DFT (r2SCAN) run on orthorhombic ordered Hf1.5Zr1.5Sn in Pmmm finished: mean Bader basin volume (Hf) = 20.1 Å³, mean Bader basin volume (Zr) = 18.8 Å³, mean Bader basin volume (Sn) = 29.4 Å³